Calculated properties

HSE06 on r2SCAN geometries gives an O atom (bonded to 1 In, 1 Ga and 2 Zn at 1.86 to 2.32 Å) in amorphous InGaZnO4 of low density (4.75 g/cm³) (defect-free, quenched sample 8) (remark: such values missed their lab check; a learned potential made the glass) a ¹⁷O C_Q of -2.27 MHz.